DFT results

Formula & Space group & Case & Functional & Remark & Result \\
\hline
Hf$_3$S$_5$Se & - & two-dimensional structure & rev-vdW-DF2 & - & calculated E$_g$ (direct) 1.751 eV \\
Al2Cd & I4/mmm & - & GGA-PBE & - & average electron speed at the Fermi level 13.46 10⁵ m/s \\
Mg$_7$MnAs$_4$ & P$\bar{4}$2m, tetragonal & - & MACE-MPA-0 (machine-learned potential) & without LO-TO splitting & highest-frequency Γ mode without LO–TO splitting 346 cm-1 \\
BaCo2Bi2O & P4/mmm & - & GGA-PBE & - & N(E) within ~0.2 eV of E$_F$ 1.071 states/eV per atom; spin polarisation of the electronic states near the Fermi level -27.98 %; highest spin moment of any atom 1.401 Bohr magnetons \\
TlGaO$_2$ & P4mm, tetragonal & - & rev-vdW-DF2 & - & V/N 18.2 Å^3/atom \\
FeNi$_3$B$_4$ & Pm, monoclinic & - & MACE-MPA-0 (machine-learned potential) & - & arithmetic mean of the Voigt and Reuss shear moduli 112.8 GPa; modulus of elasticity (Hill average) 293.5 GPa \\
ordered Zr$_{0.5}$Ti$_{0.5}$Cu & Amm2, orthorhombic & +1.6% biaxial strain in the (100) plane & EAM (force field) & doubtful: it relaxed to a cell whose proportions differ from the given one's by over 8% & strain energy E$_s$ 4.111 meV/atom; average in-plane normal stress (+ tensile, − compressive) 2.556 GPa \\
Mg$_2$Cd$_3$Hg$_3$Te$_8$ & P222, orthorhombic & - & GLLB-SC & - & calculated E$_g$ (direct) 1.113 eV \\
CoAl7 & Cmmm & - & GGA-PBE & doubtful: the k-mesh, or the interpolation on it, may be too coarse & N(E) within ~0.2 eV of E$_F$ 0.384 states/eV per atom \\
Ti2GaSeS2 & C2 & - & GGA-PBE & doubtful: it includes the strain energy of another functional's geometry & formation energy per atom -0.78 eV per atom \\
NbNi$_3$ & Pm$\bar{3}$m, cubic & - & GGA-PBE & - & mass density 8.938 g/cc; average distance from each atom to its closest neighbor 2.605 Å; lattice parameter a 3.683 Å; ⟨d$_{NN}$⟩ (Ni site, 12-fold coordination) 2.605 Å \\
GaAl$_2$P$_3$ & C222$_1$, orthorhombic & - & GGA-PBEsol & - & mass density 2.946 g/cc; average distance from each atom to its closest neighbor 2.363 Å; lattice parameter a 5.460 Å; unit-cell parameter b 16.38 Å; c-axis length 5.462 Å \\
ZnSiN$_2$ & P3m1, trigonal & - & GGA-PBEsol & - & C$_{13}$ 90.87 GPa; C$_{33}$ 401.6 GPa; C$_{44}$ 73.02 GPa; Voigt-Reuss-Hill Poisson ratio ν$_{VRH}$ 0.281; polycrystalline longitudinal sound velocity 8.006 km/s; polycrystalline shear wave velocity 4.421 km/s \\
proustite Ag$_3$AsS$_3$ & - & +1.5% uniaxial strain along [0001] & GGA-PBEsol & - & hole eff. mass (directional harmonic avg.) 0.489 m_e; strain energy E$_s$ 0.141 meV/atom; stress along the uniaxial loading direction (positive for tension) 0.155 GPa \\
B$_2$NP & P3m1, trigonal & - & r2SCAN+D3(BJ) & - & V/N 10.0 Å^3/atom \\
Sr$_2$ZrHfO$_6$ & P4mm, tetragonal & - & GGA-PBEsol & doubtful & hole eff. mass (directional harmonic avg.) 1.323 m_e \\